crystal  symmetry  case  method  computed lowest direct bandgap [eV]
CdZn₂In₂O₆  R3m, rhombohedral  +1.6% biaxial strain in the (11-20) plane  DFT (PBEsol)  0.250
InAlPSb  P4̄m2, tetragonal  -  B3PW91  1.277